Calculated properties

amorphous Ga2O3, Ga atom (neighbours O at 1.84, 1.89, 1.91, 1.94 and 2.12 Å; nearest metal Ga at 2.84 Å; 1.95 Å from the defect) at an O vacancy (charge +2; the missing O was bonded to 3 Ga; nearest metals Ga at 1.9 Å, Ga at 1.9 Å, Ga at 2.0 Å, Ga at 3.1 Å and Ga at 3.2 Å) by HSE06 ΔSCF on r2SCAN geometries (remark: not checked against measurements; a learned potential made the glass; without the cell's charged background, about 0.2 eV higher per unit of positive charge) -> core-level Ga 2p binding-energy shift (relative to its element's mean in the defect-free film) 0.38 eV
a-Ga-Zn-O (cation ratio Ga:Zn = 1:1), Ga atom (neighbours O at 1.81, 1.83 and 1.88 Å; H at 1.60 Å; nearest metal Zn at 2.89 Å; 1.53 Å from the defect) at an O vacancy holding two H (charge +2; as one H on metal and a hydroxyl; the missing O was bonded to 2 Ga and 1 Zn; nearest metals Ga at 1.5 Å, Zn at 2.4 Å, Ga at 2.5 Å, Zn at 3.1 Å and Zn at 3.3 Å) by r2SCAN ΔSCF (remark: not checked against measurements; a learned potential made the glass; without the cell's charged background, about 0.2 eV higher per unit of positive charge) -> core-level Ga 2p binding-energy shift (relative to its element's mean in the defect-free film) 0.31 eV
a-In-Ga-O (cation ratio In:Ga = 1:2), Ga atom (with a share of the trapped electrons; neighbours O at 1.87, 1.89 and 1.91 Å; nearest metal Ga at 2.53 Å; 2.46 Å from the defect) at interstitial H (charge -1; as a hydroxyl; nearest metals Ga at 2.5 Å, Ga at 2.6 Å, In at 2.6 Å, Ga at 2.8 Å and In at 2.8 Å) by r2SCAN ΔSCF (remark: not checked against measurements; a learned potential made the glass; metals trap two of the electrons, and in HSE06 such forms are almost never as stable as charge +1; includes a lasting rearrangement of the glass; without the cell's charged background, about 0.2 eV higher per unit of positive charge) -> core-level Ga 2p binding-energy shift (relative to its element's mean in the defect-free film) -0.50 eV
a-In-Ga-O (cation ratio In:Ga = 1:5), Ga atom (neighbours O at 1.82, 1.86, 1.87 and 1.93 Å; nearest metal Ga at 2.88 Å; 2.46 Å from the defect) at interstitial H (charge +1; as a hydroxyl; nearest metals Ga at 2.5 Å, In at 2.6 Å, Ga at 2.6 Å, Ga at 2.7 Å and In at 2.8 Å) by HSE06 ΔSCF on r2SCAN geometries (remark: not checked against measurements; a learned potential made the glass; without the cell's charged background, about 0.2 eV higher per unit of positive charge) -> core-level Ga 2p binding-energy shift (relative to its element's mean in the defect-free film) 0.89 eV
amorphous SiO2 film on amorphous InGaZnO4, Ga atom (bonded to 3 O at 1.83 to 1.89 Å and 1 N at 1.91 Å; bonded to the added N; 2.7 Å into the amorphous InGaZnO4 from the interface) at an O vacancy with added N (charge 0; spin moment 1 μB; 1.3 Å into the amorphous InGaZnO4 from the interface) in a stack by HSE06 ΔSCF (remark: atoms' shifts narrowly missed their lab check; one small model of the interface; the mean of any spin-split line) -> core-level Ga 2p binding-energy shift (relative to the mean line inside the amorphous InGaZnO4 without the defect) -0.26 eV
a-Ga-Zn-O (cation ratio Ga:Zn = 1:2), metal atom (of those within 4 Å) whose 1s level changes most at an O vacancy (charge +2) by HSE06 ΔSCF on r2SCAN geometries (remark: not checked against measurements; a learned potential made the glass; without the cell's charged background, about 0.2 eV higher per unit of positive charge; some sites include a lasting rearrangement of the glass) -> core-level Ga 2p binding-energy shift (relative to its element's mean in the defect-free film, mean over 6 sites where that is Ga) 0.47 eV, core-level Ga 2p binding-energy shift (relative to its element's mean in the defect-free film, lowest of 6 sites where that is Ga) -0.35 eV, core-level Ga 2p binding-energy shift (relative to its element's mean in the defect-free film, highest of 6 sites where that is Ga) 1.07 eV, core-level Ga 2p binding-energy shift (relative to its element's mean in the defect-free film, mean over the 3 sites where it's bonded to 3 O) 0.88 eV, core-level Ga 2p binding-energy shift (relative to its element's mean in the defect-free film, mean over the 3 sites where it's bonded to 4 O) 0.05 eV
amorphous InGaZnO_x (In/Ga/Zn molar ratio 1/3/2), Ga atom (with a share of the trapped electrons; neighbours O at 1.84, 1.89 and 1.91 Å; nearest metal In at 2.70 Å; 1.37 Å from the defect) at an O vacancy with one H 3.8 Å away (charge -1; as H on metal; the missing O was bonded to 3 Ga; the metals nearest to the vacant site are Ga at 1.4 Å, In at 2.1 Å, Zn at 2.4 Å, Ga at 3.3 Å and Ga at 3.4 Å) by r2SCAN ΔSCF (remark: not checked against measurements; a learned potential made the glass; metals trap two of the electrons, and in HSE06 such forms are almost never as stable as charge +1; without the cell's charged background, about 0.2 eV higher per unit of positive charge) -> core-level Ga 2p binding-energy shift (relative to its element's mean in the defect-free film) -0.62 eV
a-Ga-Zn-O (cation ratio Ga:Zn = 5:1), Ga atom (neighbours O at 1.83, 1.86, 1.90 and 1.93 Å; nearest metal Ga at 2.95 Å; 3.47 Å from the defect) at interstitial H (charge +1; as a hydroxyl; nearest metals Ga at 2.4 Å, Ga at 2.5 Å, Ga at 2.9 Å, Ga at 3.1 Å and Zn at 3.3 Å) by r2SCAN ΔSCF (remark: not checked against measurements; a learned potential made the glass; without the cell's charged background, about 0.2 eV higher per unit of positive charge) -> core-level Ga 2p binding-energy shift (relative to its element's mean in the defect-free film) 0.69 eV
amorphous In-Ga oxide (In:Ga = 2:1), Ga atom (neighbours O at 1.82, 1.86, 1.86 and 1.90 Å; nearest metal Ga at 2.90 Å; 3.57 Å from the defect) at interstitial H (charge +1; as a hydroxyl; nearest metals In at 2.5 Å, Ga at 2.6 Å, In at 2.6 Å, Ga at 2.8 Å and In at 2.8 Å) by LAK ΔSCF on r2SCAN geometries (remark: not checked against measurements; a learned potential made the glass; without the cell's charged background, about 0.2 eV higher per unit of positive charge) -> core-level Ga 2p binding-energy shift (relative to its element's mean in the defect-free film) 0.22 eV
SiO2 on polar-face GaN, Ga atom (bonded to 3 N at 1.87 to 1.89 Å; 3.1 Å from the defect's centre; 1.1 Å into the GaN from the interface at the Ga face (0001) of GaN) at an O vacancy with added F (charge +1; 1.0 Å into the amorphous SiO2 from the interface at the Ga face (0001) of GaN) in a stack by PBEsol ΔSCF on HSE06 geometries (remark: atoms' shifts narrowly missed their lab check; one small model of the interface) -> core-level Ga 2p binding-energy shift (relative to the mean line inside the GaN without the defect) 1.34 eV, initial-state part of the Ga 2p shift (relative to the mean line inside the GaN without the defect) 1.31 eV, final-state (screening) part of the Ga 2p shift (relative to the mean line inside the GaN without the defect) 0.03 eV
a-InGaZnO4, Ga atom (with a share of the trapped electrons; neighbours O at 1.85, 1.85 and 2.03 Å; nearest metal Ga at 2.49 Å; 1.55 Å from the defect) at an O vacancy holding one H (charge -1; as H on metal; the missing O was bonded to 2 Ga and 1 Zn; nearest metals Ga at 1.5 Å, Ga at 1.5 Å, Zn at 2.0 Å, Zn at 3.8 Å and In at 3.8 Å) by r2SCAN ΔSCF (remark: not checked against measurements; a learned potential made the glass; metals trap two of the electrons, and in HSE06 such forms are almost never as stable as charge +1; without the cell's charged background, about 0.2 eV higher per unit of positive charge) -> core-level Ga 2p binding-energy shift (relative to its element's mean in the defect-free film) -0.53 eV
Al0.25Ga0.75N coherently grown on (0001)-oriented GaN, Ga atom (bonded to 4 N at 1.91 to 1.96 Å; 3.7 Å from the defect's centre; 3.6 Å into the Al0.25Ga0.75N from the interface at the N face (000-1) of GaN) at interstitial H (charge -1; 0.3 Å into the Al0.25Ga0.75N from the interface at the N face (000-1) of GaN) in a stack by HSE06 ΔSCF (remark: atoms' shifts narrowly missed their lab check; one small model of the interface; the alloy is an ordered stand-in) -> core-level Ga 2p binding-energy shift (relative to the same atom without the defect) -0.47 eV
GaAs (gallium arsenide), B dopant on a Ga site next to As on the Ga site, charge 0, atom: Ga with 4 As at 2.44 to 2.49 Å, 4.0 Å from the defect by PBEsol ΔSCF on r2SCAN geometries (remark: such values missed their lab check, which had only other elements; one k-point can split like atoms by about 0.3 eV) -> core-level Ga 2p binding-energy shift (relative to the perfect crystal) 0.08 eV
amorphous Al2O3 film on amorphous In3GaZn2O8, Ga atom (bonded to 4 O at 1.81 to 1.86 Å; 3.4 Å from the defect's centre; 0.2 Å into the amorphous In3GaZn2O8 from the interface) at an O vacancy with added NH (charge +6; 0.6 Å into the amorphous In3GaZn2O8 from the interface) in a stack by r2SCAN ΔSCF on HSE06 geometries (remark: atoms' shifts narrowly missed their lab check; one small model of the interface; includes a wider rearrangement of the stack; an unsure alignment; atoms move off their sites; the passivant doesn't stay bonded at the defect) -> core-level Ga 2p binding-energy shift (relative to the mean line inside the amorphous In3GaZn2O8 without the defect) 0.63 eV
a-Ga-Zn-O (cation ratio Ga:Zn = 2:1), Ga atom (neighbours O at 1.83, 1.83, 1.85 and 1.89 Å; nearest metal Ga at 2.85 Å; 3.35 Å from the defect) at interstitial H (charge +1; as a hydroxyl; nearest metals Zn at 2.4 Å, Ga at 2.5 Å, Ga at 2.8 Å, Ga at 2.8 Å and Ga at 2.9 Å) by HSE06 ΔSCF on r2SCAN geometries (remark: not checked against measurements; a learned potential made the glass; includes a lasting rearrangement of the glass; without the cell's charged background, about 0.2 eV higher per unit of positive charge) -> core-level Ga 2p binding-energy shift (relative to its element's mean in the defect-free film) 0.30 eV
zinc-blende GaP in F-43m, Zn on Ga's site, charge -1, atom: Ga with 4 P at 2.34 to 2.37 Å, 3.8 Å from the defect by HSE06 ΔSCF on r2SCAN geometries (remark: such values missed their lab check, which had only other elements; one k-point can split like atoms by about 0.3 eV) -> core-level Ga 2p binding-energy shift (relative to the perfect crystal) -0.35 eV
alpha-alumina, Mg dopant on an Al site next to a Ga dopant on an Al site, charge -1, atom: Ga with 6 O at 1.87 to 2.10 Å, part of the defect by r2SCAN ΔSCF (remark: such values missed their lab check, which had only other elements) -> core-level Ga 2p binding-energy shift (relative to Ga on Al's site at charge 0) -0.50 eV, initial-state part of the Ga 2p shift (relative to Ga on Al's site at charge 0) -0.51 eV, final-state (screening) part of the Ga 2p shift (relative to Ga on Al's site at charge 0) 0.01 eV
Al2O3/GaN(0001) interface, Ga atom (bonded to 1 H at 1.82 Å and 4 N at 1.98 to 2.06 Å; bonded to the added H; 3.4 Å into the GaN from the interface at the Ga face (0001) of GaN) at interstitial H (charge -1; 2.7 Å into the GaN from the interface at the Ga face (0001) of GaN) in a stack by HSE06 ΔSCF (remark: atoms' shifts narrowly missed their lab check; one small model of the interface; the glass has partly ordered) -> core-level Ga 2p binding-energy shift (relative to the mean line inside the GaN without the defect) -0.58 eV
amorphous InGaZnO_x (In/Ga/Zn molar ratio 1/1/2), Ga atom (neighbours O at 1.82, 1.82, 1.86 and 1.88 Å; nearest metal In at 2.95 Å), quenched sample no. 7, free of defects by LAK ΔSCF on r2SCAN geometries (remark: not checked against measurements; a learned potential made the glass) -> core-level Ga 2p binding-energy shift (relative to its element's mean in the defect-free film) -0.14 eV
amorphous InGaZnO_x (In/Ga/Zn molar ratio 1/1/4), Ga atom (with a share of the trapped electrons; neighbours O at 1.91, 1.91 and 1.93 Å; nearest metal Zn at 2.56 Å; 1.54 Å from the defect) at an O vacancy (charge 0; the missing O was bonded to 1 Ga and 2 Zn; nearest metals Ga at 1.5 Å, Zn at 1.7 Å, Zn at 2.2 Å, Zn at 3.1 Å and Zn at 3.2 Å) by HSE06 ΔSCF on r2SCAN geometries (remark: not checked against measurements; a learned potential made the glass) -> core-level Ga 2p binding-energy shift (relative to its element's mean in the defect-free film) -0.31 eV
amorphous InGaZnO_x (In/Ga/Zn molar ratio 1/3/6), Ga atom (with a share of the trapped electrons; neighbours O at 1.84, 1.87 and 1.90 Å; nearest metal In at 2.63 Å; 1.93 Å from the defect) at an O vacancy (charge 0; the missing O was bonded to 1 In, 1 Ga and 2 Zn; nearest metals In at 1.6 Å, Ga at 1.9 Å, Zn at 2.1 Å, Zn at 2.1 Å and Zn at 3.5 Å) by LAK ΔSCF on r2SCAN geometries (remark: not checked against measurements; a learned potential made the glass) -> core-level Ga 2p binding-energy shift (relative to its element's mean in the defect-free film) -0.07 eV
amorphous In-Ga-Zn oxide (In:Ga:Zn = 1:2:1), Ga atom (with a share of the trapped electrons; neighbours O at 1.89, 1.93 and 1.98 Å; nearest metal In at 2.60 Å; 2.78 Å from the defect) at interstitial H (charge -1; as a hydroxyl; nearest metals Zn at 2.3 Å, Zn at 2.4 Å, Zn at 2.6 Å, Ga at 2.8 Å and Ga at 3.5 Å) by r2SCAN ΔSCF (remark: not checked against measurements; a learned potential made the glass; metals trap two of the electrons, and in HSE06 such forms are almost never as stable as charge +1; includes a lasting rearrangement of the glass; without the cell's charged background, about 0.2 eV higher per unit of positive charge) -> core-level Ga 2p binding-energy shift (relative to its element's mean in the defect-free film) -0.08 eV
amorphous InGaZnO_x (In/Ga/Zn molar ratio 1/4/1), Ga atom (neighbours O at 1.84, 1.85 and 1.99 Å; H at 1.56 Å; nearest metal Ga at 2.99 Å; 1.56 Å from the defect) at an O vacancy holding two H (charge 0; as two H on metals; the missing O was bonded to 2 Ga and 1 Zn; nearest metals Ga at 1.8 Å, Ga at 2.4 Å, Zn at 2.6 Å, Ga at 3.0 Å and Ga at 3.6 Å) by r2SCAN ΔSCF (remark: not checked against measurements; a learned potential made the glass; includes a lasting rearrangement of the glass) -> core-level Ga 2p binding-energy shift (relative to its element's mean in the defect-free film) -0.33 eV
HfZrO4 (HZO) in Pc, W dopant on a Hf site next to a Ga dopant on a Hf site, polar orthorhombic phase, Hf and Zr in alternate (001) planes, charge +1, atom: Ga with 6 O at 1.94 to 2.26 Å, part of the defect by r2SCAN ΔSCF (remark: such values missed their lab check, which had only other elements) -> core-level Ga 2p binding-energy shift (relative to Ga on Hf's site at charge -1) 0.14 eV, initial-state part of the Ga 2p shift (relative to Ga on Hf's site at charge -1) 0.14 eV, final-state (screening) part of the Ga 2p shift (relative to Ga on Hf's site at charge -1) 0.00 eV
GaN (gallium nitride), P dopant on a N site next to a Ca dopant on a Ga site, charge +1, atom: Ga with 3 N at 1.86 to 2.09 Å and 1 P at 2.16 Å, 2.2 Å from the defect by HSE06 ΔSCF on r2SCAN geometries (remark: such values missed their lab check, which had only other elements) -> core-level Ga 2p binding-energy shift (relative to the perfect crystal) 1.00 eV
a-In-Ga-O (cation ratio In:Ga = 1:1), Ga atom (neighbours O at 1.81, 1.83, 1.84 and 1.89 Å; nearest metal In at 2.97 Å; 2.3 Å from the defect) at an O vacancy (charge +2; the missing O was bonded to 1 In and 2 Ga; nearest metals Ga at 2.2 Å, Ga at 2.3 Å, In at 2.5 Å, Ga at 2.8 Å and Ga at 3.6 Å) by HSE06 ΔSCF on r2SCAN geometries (remark: not checked against measurements; a learned potential made the glass; without the cell's charged background, about 0.2 eV higher per unit of positive charge) -> core-level Ga 2p binding-energy shift (relative to its element's mean in the defect-free film) 0.81 eV
amorphous InGaZnO_x (In/Ga/Zn molar ratio 4/1/1), Ga atom (neighbours O at 1.87, 1.90, 1.92 and 2.01 Å; H at 1.78 Å; nearest metal Ga at 3.13 Å; 1.78 Å from the defect) at an O vacancy with one H 4.2 Å away (charge -1; as H on metal; the missing O was bonded to 1 In and 2 Ga; the metals nearest to the vacant site are Zn at 1.7 Å, In at 1.8 Å, In at 2.3 Å, In at 2.4 Å and Ga at 3.5 Å) by r2SCAN ΔSCF (remark: not checked against measurements; a learned potential made the glass; metals trap two of the electrons, and in HSE06 such forms are almost never as stable as charge +1; without the cell's charged background, about 0.2 eV higher per unit of positive charge) -> core-level Ga 2p binding-energy shift (relative to its element's mean in the defect-free film) -0.09 eV
amorphous InGaZnO_x (In/Ga/Zn molar ratio 3/1/2), Ga atom (neighbours O at 1.83, 1.87, 2.00 and 2.11 Å; H at 1.71 Å; nearest metal In at 2.87 Å; 1.71 Å from the defect) at an O vacancy holding one H (charge +1; as H on metal; the missing O was bonded to 3 In and 1 Ga; nearest metals Ga at 1.9 Å, In at 2.2 Å, In at 2.3 Å, In at 2.7 Å and Zn at 3.0 Å) by HSE06 ΔSCF on r2SCAN geometries (remark: not checked against measurements; a learned potential made the glass; without the cell's charged background, about 0.2 eV higher per unit of positive charge) -> core-level Ga 2p binding-energy shift (relative to its element's mean in the defect-free film) -0.03 eV
amorphous HfO2 film on amorphous InGaZn4O7, Ga atom (bonded to 6 O at 1.89 to 2.29 Å; 3.3 Å from the defect's centre; 0.2 Å into the amorphous InGaZn4O7 from the interface) at an O vacancy with added NH (charge +6; 1.6 Å into the amorphous InGaZn4O7 from the interface) in a stack by r2SCAN ΔSCF on HSE06 geometries (remark: atoms' shifts narrowly missed their lab check; one small model of the interface; includes a wider rearrangement of the stack; an unsure alignment; atoms move off their sites; the passivant doesn't stay bonded at the defect) -> core-level Ga 2p binding-energy shift (relative to the same atom without the defect) 0.46 eV
HfO2/GaN(0001) interface, Ga atom (bonded to 3 N at 2.05 to 2.08 Å and 1 Hf at 2.96 Å; 3.8 Å from the defect's centre; 0.6 Å into the GaN from the interface at the Ga face (0001) of GaN) at an O vacancy (charge 0; 2.5 Å into the amorphous HfO2 from the interface at the Ga face (0001) of GaN) in a stack by PBEsol ΔSCF on HSE06 geometries (remark: atoms' shifts narrowly missed their lab check; one small model of the interface; atoms move off their sites) -> core-level Ga 2p binding-energy shift (relative to the same atom without the defect) -1.07 eV, initial-state part of the Ga 2p shift (relative to the same atom without the defect) -0.65 eV, final-state (screening) part of the Ga 2p shift (relative to the same atom without the defect) -0.42 eV
amorphous InGaZnO_x (In/Ga/Zn molar ratio 2/3/1), Ga atom (with a share of the trapped electrons; neighbours O at 1.86, 1.87 and 1.97 Å; nearest metal Ga at 2.39 Å; 2.34 Å from the defect) at interstitial H (charge -1; as a hydroxyl; nearest metals Ga at 2.3 Å, Zn at 2.5 Å, In at 2.6 Å, Ga at 3.1 Å and In at 3.1 Å) by HSE06 ΔSCF on r2SCAN geometries (remark: not checked against measurements; a learned potential made the glass; metals trap two of the electrons, and in HSE06 such forms are almost never as stable as charge +1; includes a lasting rearrangement of the glass; without the cell's charged background, about 0.2 eV higher per unit of positive charge) -> core-level Ga 2p binding-energy shift (relative to its element's mean in the defect-free film) -0.50 eV